Calculated properties

NaBiHf2O6 (space group R3, rhombohedral), neutral hydrogen interstitial, 40-atom cell / r²SCAN+rVV10 / total spin moment per cell 1 Bohr magnetons / max. atomic spin moment m_s 0.206 Bohr magnetons
Y2WO6 (yttrium oxytungstate) (space group P4_2/mnm, tetragonal), calcium substituting for yttrium, 1 in 8 / DFT (PBEsol) (remark: doubtful) / total spin moment per cell 0.142 Bohr magnetons / max. atomic spin moment m_s 0.015 Bohr magnetons
Hg3Te2Cl2 (space group I2_13, cubic), arsenic substituting for tellurium, 1 in 8 / PBEsol+SOC / total spin moment per cell 0.994 Bohr magnetons / max. atomic spin moment m_s 0.222 Bohr magnetons / largest orbital moment magnitude on any atom 0.002 Bohr magnetons
LiCO2 (space group P2_1/c, monoclinic), boron substituting for carbon, 1 in 8 / TASK / total spin moment per cell 0.999 Bohr magnetons / max. atomic spin moment m_s 0.217 Bohr magnetons
GaSF, germanium substituting for gallium in a sheet, 1 in 12 / DFT (PBEsol) / total spin moment per cell 1 Bohr magnetons / max. atomic spin moment m_s 0.165 Bohr magnetons
cubic trihafnium tetranitride, chromium substituting for hafnium, 1 in 12 / DFT (PBEsol) / total spin moment per cell 2 Bohr magnetons / max. atomic spin moment m_s 1.762 Bohr magnetons
Mg6CrNiO8 (space group P4/mmm, tetragonal), neutral magnesium vacancy (site 1 of 3), 32-atom cell / HISS / total spin moment per cell 10 Bohr magnetons / max. atomic spin moment m_s 2.655 Bohr magnetons
M'-type gadolinium orthotantalate, carbon substituting for oxygen (4-fold site), 1 in 16 / DFT (PBEsol) / total spin moment per cell 28 Bohr magnetons / max. atomic spin moment m_s 6.868 Bohr magnetons
RbKTeF6 (space group P3, trigonal), neutral copper interstitial, 27-atom cell / MS0 / total spin moment per cell 1 Bohr magnetons / max. atomic spin moment m_s 0.575 Bohr magnetons
GaAl5As4Sb2 (space group P3m1, trigonal), lead substituting for aluminum (site 2 of 5), 1 in 20 / revPBE0 (remark: doubtful) / total spin moment per cell 0.000 Bohr magnetons / max. atomic spin moment m_s 0.000 Bohr magnetons
ordered GaTe0.5S0.5, tin substituting for gallium (next to 1 Ga and 3 Te) in a sheet, 1 in 18 / DFT (LDA) (remark: doubtful) / total spin moment per cell 0.393 Bohr magnetons / max. atomic spin moment m_s 0.066 Bohr magnetons
ordered In0.5Ga0.5P0.5As0.5 (space group R3m, rhombohedral), neutral phosphorus vacancy (site 2 of 4), 48-atom cell / DFT (PBEsol) (remark: doubtful: the moment doesn't fit the electron count, so bands are partly filled on this k-mesh) / total spin moment per cell 0.593 Bohr magnetons / max. atomic spin moment m_s 0.041 Bohr magnetons
Ba3Au2Zn2As4 (space group P-3m1, trigonal), neutral arsenic vacancy (3-fold site), 33-atom cell / DFT (r2SCAN) (remark: doubtful) / total spin moment per cell 0.334 Bohr magnetons / max. atomic spin moment m_s 0.021 Bohr magnetons
Mo4AlS8 (space group F-43m, cubic), tungsten substituting for molybdenum, 1 in 8 / hybrid DFT (HSE06) / total spin moment per cell 2 Bohr magnetons / max. atomic spin moment m_s 0.241 Bohr magnetons
US2O9 (space group P-1, triclinic), nitrogen substituting for oxygen (site 1 of 9), 1 in 18 / PBEsol+U+SOC / total spin moment per cell 1.001 Bohr magnetons / max. atomic spin moment m_s 0.494 Bohr magnetons / largest orbital moment magnitude on any atom 0.002 Bohr magnetons
InRhF6 (space group C2/m, monoclinic), neutral fluorine vacancy (site 1 of 2), 32-atom cell / vdW-DF / total spin moment per cell 1 Bohr magnetons / max. atomic spin moment m_s 0.793 Bohr magnetons
SiO2 (silicon dioxide) (space group C2/c, monoclinic), rhenium substituting for silicon (site 1 of 2), 1 in 18 / MS0 / total spin moment per cell 1.001 Bohr magnetons / max. atomic spin moment m_s 0.777 Bohr magnetons
ordered Hg0.8Zn0.2Se (space group I-4m2, tetragonal), silver substituting for zinc, 1 in 5 / DFT (r2SCAN) (remark: doubtful) / total spin moment per cell 0.499 Bohr magnetons / max. atomic spin moment m_s 0.066 Bohr magnetons
LiLa2FeO6 (space group R-3), Ra substituting for La, 1 in 8 / rev-vdW-DF2+U (remark: not the ground state; doubtful: the moment doesn't fit the electron count, so bands are partly filled on this k-mesh) / total spin moment per cell 12.43 Bohr magnetons / max. atomic spin moment m_s 2.982 Bohr magnetons
MgPbSn2Te4 (space group P2/m), Sb substituting for Pb, 1 in 4 / r²SCAN+rVV10 (remark: doubtful) / total spin moment per cell 0.310 Bohr magnetons / max. atomic spin moment m_s 0.115 Bohr magnetons
MnSeO4 (manganese(II) selenate) (space group Pnma, orthorhombic), nitrogen substituting for oxygen (2-fold site), 3.12% N / DFT (LDA) (remark: not the ground state) / total spin moment per cell 39 Bohr magnetons / max. atomic spin moment m_s 4.788 Bohr magnetons
zircon-type lutetium vanadate, tungsten substituting for lutetium, 25% W / AK13 / total spin moment per cell 2.999 Bohr magnetons / max. atomic spin moment m_s 1.856 Bohr magnetons
rock-salt CaO (space group Fm-3m), Mn substituting for Ca, 1 in 16 / DFT (PBEsol) / total spin moment per cell 5 Bohr magnetons / max. atomic spin moment m_s 4.351 Bohr magnetons
Ni2SiO4 (space group Fd-3m), Pd substituting for Ni, 1 in 8 / GAM (remark: doubtful) / total spin moment per cell 12 Bohr magnetons